[r²SCAN] cubic perovskite FeBaO₃, point defect Zr_{Ba}, 1 in 8: mean density of states in a window of roughly ±0.4 eV centred on EF = 0.226 states/eV per atom, total spin magnetic moment of the cell = 32.62 Bohr magnetons, max. atomic spin moment ms = 3.548 Bohr magnetons
[WC] NaCl-type CeO (001) surface, 12.3 Å film (remark: doubtful: it includes the strain energy of another functional's geometry): E_surf = 1.3 J/m^2